DFT results

With PET-MAD-S 1.6 (machine-learned potential), we obtain for the (010) facet of ZrTaN₂ (C2/m) (t_film = 6.1 Å) a γ_surf of 2.5 J/m².